First-principles data

compound & space group & method & result \\
\hline
B$_2$Te$_5$ & No. 87 & DFT-PBE & lattice parameter a 7.981 Å; lattice parameter c 6.162 Å; ρ$_{calc}$ 5.582 g/cm^3; ⟨d$_{NN}$⟩ 2.399 Å; minimum distance between any two atoms 2.289 Å \\
RhO2 & P42/mnm & DFT-PBEsol & near-Fermi-level density of states (DOS, window half-width ≈ 0.4 eV) 0.567 states/eV per atom \\